Crystal  Symmetry  Case  Functional  Remark  Result
Ir7Co  I4/mmm  -  MACE-MPA-0 (machine-learned potential)  -  E_f 0.01 eV/atom
HfAuAg  I4mm  -  HSE  -  lowest zone-center optical phonon frequency (negative if imaginary) 98.74 cm^-1
WMo3S4Se2Te2  P3m1  P3m1 ordered phase, 4% dissimilar pairs  LDA  -  calculated VBM–CBM gap 0.00 eV
ThSeF2  Pmmn  -  SCAN  -  E_f -3.54 eV/atom
Zr2NbPtS8  Imm2  -  r2SCAN+D3(BJ)  -  atomic volume 20.9 Å^3/atom
AgIn3As2S2  P-4m2  -  vdW-DF-C09  without LO-TO splitting  maximum zone-center phonon frequency (no LO-TO splitting) 283 cm^-1
Cs2K2ZrSe4  C222  -  DD-RSH-CAM  -  calculated VBM–CBM gap 4.67 eV
Lu2Co3NiSi4  I212121  -  HISS  -  DOS near E_F (about ±0.4 eV) 0.325 states/eV per atom
Sc2Al2B3N7  Imm2  -  SevenNet-0 (machine-learned potential)  -  atomic volume 9.3 Å^3/atom
ScTa6Nb2  P-3m1  +1% uniaxial deformation along [11-20]  PET-OMat-S (machine-learned potential)  -  E_strained − E_unstrained 0.593 meV/atom; uniaxial tensile stress (negative in compression) 1.022 GPa
ruthenium  -  (0001) biaxial strain, ε = -1.6%  HSE  -  DOS near E_F (about ±0.2 eV) 0.562 states/eV per atom; mean magnitude of the group velocity on the Fermi surface 9.582 10⁵ m/s; mean in-plane stress (negative in compression) -14.11 GPa
DyPdCu3Au  R3m  -  HSE  -  calculated VBM–CBM gap 0.00 eV
Pb2Hg2S3Te  R3m  -  SevenNet-l3i5 (machine-learned potential)  -  E_f -0.22 eV/atom
AgCd6Sn  P4/mmm  -  r²SCAN  -  crystal density 8.602 g/cc; mean distance to the closest neighbouring atom 3.056 Å; unit-cell edge length a 4.407 Å; length of lattice vector c 8.957 Å; average Cd-site bond length (12 nearest neighbors) 3.134 Å
LaY2Co2B2N3  I4/mmm  -  HSE  -  calculated VBM–CBM gap 0.00 eV
BaPbTa2O6  P4/mmm  -  GGA-PBEsol  -  atomic volume 13.4 Å^3/atom
ordered MgS0.6Te0.4  Immm  -  GGA-PBEsol  -  bulk modulus B 63 GPa
Ga2S2Te  I41md  (110) biaxial strain, ε = -2%  HSE  -  unit-cell edge length a 7.124 Å; length of lattice vector c 10.05 Å; crystal density 4.316 g/cc; mean distance to the closest neighbouring atom 2.339 Å; minimum first-shell coordination distance d_min of Ga 2.284 Å; maximum distance from Ga to its first-shell neighbors 2.558 Å
MoW3Se7Te  P3m1  -  HSE06+D3(BJ)  -  atomic volume 19.4 Å^3/atom
Ni3SbI3  Pm  -  optB88-vdW  -  E_f -0.13 eV/atom
Mn5Rh  P4/mmm  -  r²SCAN  -  atomic volume 15.3 Å^3/atom
Cs3ScF6  Fm-3m  -  GGA-PBEsol  -  CBM effective mass 0.46 m_e
CoNi3Cu4  I4/mmm  under an applied pressure of 15 GPa  GGA-PBEsol  -  net spin moment 0.31 μ_B/atom
ScCuOS  R-3m  -  r²SCAN  -  E_f -2.15 eV/atom